First-principles data

When a Si atom (in I2Si; bonded to 2 I, and to Co and Si of the surface) of reacted SiI4 (split into I2Si (on Co and Si) and 2 × I (on Co and Si)) on bare CoSi2(111) slab whose topmost trilayer is Si–Co–Si (coverage 0.91 per nm²) is calculated with r2SCAN on r2SCAN+rVV10 geometries (remark: other products may be lower), the Bader charge of Si (ground state) is 0.69 e, the Bader charge of Si (with the core hole, counting its charge) is -0.28 e and the adsorbate's gain of Bader electrons with the core hole (which overstates the charge transfer) is 1.46.
We ran r2SCAN on r2SCAN+rVV10 geometries on a surface Si atom (bonded to 4 Ni and Si, and to C of the adsorbate; 0.1 Å above the adsorbate-free surface's top heavy atom) beside adsorbed MgCp2 (with a ligand detached from its metal) on clean NiSi(010) slab (Miller indices referred to the Pnma cell with b shortest) (coverage 0.89 per nm²) (remark: the thin slab distorts; the surface is metastable, as it has a lower form; partly dissociated, with a bond stretched by over 18%; at best metastable, as a reacted form is lower) and found that its Bader charge of Si (ground state) is 0.81 e and its Bader charge of Si (with the core hole, counting its charge) is -0.04 e.
We ran r2SCAN meta-GGA on cadmium on the silicon site in 4H-SiC (4H polytype, charge -2, on the Si site with 4 C at 1.88 to 1.89 Å, atom: Si with 4 C at 1.81 to 1.91 Å, 3.1 Å from the defect) and found that its Bader charge of Si (ground state) is 2.74 e and its change in the Bader charge of Si (from the perfect crystal) is 0.01 e.
We ran r2SCAN meta-GGA on silicon on the aluminum site in Ru2Al3 [I4/mmm, No. 139] (the lowest of the inequivalent sites) and found that its Bader charge of Si is 0.10 e, its magnetic moment of Si is 0 μB, its relaxation volume is -2.1 Å³, its shortest Si-Ru distance is 2.44 Å and its shortest Si-Al distance is 2.69 Å.
When a surface Si atom (bonded to 3 N, and to C of the adsorbate; 2.2 Å below the adsorbate-free surface's top heavy atom) beside reacted CO (inserted into a surface Si-N bond) on amorphous Si3N4 (F: 4.3 nm⁻², NH: 4.3 nm⁻²) (coverage 0.86 per nm²) is calculated with r2SCAN on r2SCAN+rVV10 geometries (remark: one small patch, and a learned potential made the glass; the surface is metastable, as it has a lower form; other products may be lower), the Bader charge of Si (ground state) is 3.00 e and the Bader charge of Si (with the core hole, counting its charge) is 2.67 e.
When (10-10) cleavage through a layer of substitutional Si on Al sites in AlN [P63mc, No. 186] (wurtzite structure, 1.62 Si per nm² or 1 per 4 primitive cells of the plane, neutral cell, cut between atomic planes 1.79 Å apart, with Al and N outermost on both sides, with Si on the relaxed surface after cleaving) is calculated with r2SCAN meta-GGA, the Bader charge of Si is 3.07 e, the shortest Si-N distance is 1.675 Å, the height of Si above the outermost host atom is -0.96 Å and the magnetic moment of Si is 0.00 μB.
When a surface Si atom (bonded to 3 Si, and to Zr of the adsorbate; 0.2 Å above the adsorbate-free surface's top heavy atom) beside the adsorbed product of the step Si-H* + ZrCp(NMe2)3 → Si-Zr(C5H5)(NMe2)2* + HNMe2 on H-terminated Si(100)-(2×1) (one H per dimer atom) (coverage 0.85 per nm²) is calculated with r2SCAN on r2SCAN+rVV10 geometries (remark: the product may have lower forms), the Bader charge of Si (ground state) is -0.15 e and the Bader charge of Si (with the core hole, counting its charge) is -1.30 e.
When a Si atom (in Cl3Si; bonded to 3 Cl, and to O of the surface) of reacted SiCl4 (split into Cl3Si (on La and O) and Cl (on La)) on pristine hexagonal La2O3(0001) (coverage 0.83 per nm²) is calculated with r2SCAN on r2SCAN+rVV10 geometries (remark: other products may be lower; a little less sure, as it converged slowly), the Bader charge of Si (with the core hole, counting its charge) is 2.62 e and the adsorbate's gain of Bader electrons with the core hole (which overstates the charge transfer) is 0.30.
We ran r2SCAN meta-GGA on the silicon–vacancy pair moving on the nitrogen sublattice in TiTaN2 [I41/amd, No. 141] (an ordered alloy) and found that its Bader charge of Si (in the lowest state) is -1.13 e, its magnetic moment of Si (in the lowest state) is 0 μB, its relaxation volume (in the lowest state) is 10.8 Å³, its shortest Si-Ti distance (in the lowest state) is 2.31 Å, its shortest Si-Ta distance (in the lowest state) is 2.37 Å and its shortest Si-N distance (in the lowest state) is 2.92 Å.
When a surface Si atom (bonded to 2 O and C, and to O of the adsorbate; 0.1 Å below the adsorbate-free surface's top heavy atom) beside intact adsorbed OH on amorphous SiO2 bearing 4.1 silicon-bound CH3 groups per square nanometer (coverage 0.69 per nm²) is calculated with r2SCAN on r2SCAN+rVV10 geometries (remark: one small patch, and a learned potential made the glass; at best metastable, as a reacted form is lower; a bond of the surface opens), the Bader charge of Si (ground state) is 3.11 e and the Bader charge of Si (with the core hole, counting its charge) is 2.98 e.
When a Si atom (bonded to N and 3 C) of intact adsorbed SiMe3(NMe2) on bare bixbyite In2O3(111) (coverage 0.56 per nm²) is calculated with r2SCAN on r2SCAN+rVV10 geometries, the Bader charge of Si (ground state) is 2.83 e, the Bader charge of Si (with the core hole, counting its charge) is 1.99 e and the adsorbate's gain of Bader electrons with the core hole (which overstates the charge transfer) is 0.15.
We ran r2SCAN meta-GGA on Si interstitial in a-Ni50Zr50 (relaxed from the largest voids, mean over sites) (remark: a learned potential made the glass) and found that its Bader charge of Si (at the easiest hop's saddle) is -0.78 e, its Bader volume of Si (at the easiest hop's saddle) is 18.0 Å³, its magnetic moment of Si (at the easiest hop's saddle) is 0 μB and its distance from Si to its nearest atom (at the easiest hop's saddle) is 2.22 Å.